{"compound": "non-crystalline InGaZnO4 formed by cooling at 270 kelvin per picosecond", "system": "Ga atom (bonded to 4 O; 3.91 Å from the defect) at an O vacancy holding one H (charge -1; as H on metal; the missing O was bonded to 2 In, 1 Ga and 1 Zn; nearest metals Ga at 1.8 Å, Zn at 1.9 Å, In at 2.3 Å, In at 3.5 Å and In at 3.6 Å)", "method": "LAK on r²SCAN geometries", "remark": "such values missed their lab check; a learned potential made the glass; metals trap two of the electrons, and in HSE06 such forms are almost never as stable as charge +1; includes a lasting rearrangement of the glass", "⁷¹Ga NMR quadrupolar coupling parameter C_Q [MHz]": 17.9}
{"compound": "a-Ga2O3", "system": "Ga atom (bonded to 5 O; 2.41 Å from the defect) at interstitial H (charge -1; as a hydroxyl; nearest metals Ga at 2.4 Å, Ga at 2.4 Å, Ga at 2.8 Å, Ga at 3.0 Å and Ga at 3.3 Å)", "method": "LAK on r²SCAN geometries", "remark": "such values missed their lab check; a learned potential made the glass; metals trap two of the electrons, and in HSE06 such forms are almost never as stable as charge +1; includes a lasting rearrangement of the glass", "⁷¹Ga NMR quadrupolar coupling parameter C_Q [MHz]": 20.3}
{"compound": "non-crystalline Ga-Zn oxide of metal composition Ga:Zn = 2:1", "system": "Ga atom (bonded to 5 O at 1.87 to 2.19 Å), defect-free, melt-quenched sample 1", "method": "LAK on r²SCAN geometries", "remark": "such values missed their lab check; a learned potential made the glass", "⁷¹Ga NMR quadrupolar coupling parameter C_Q [MHz]": 8.4}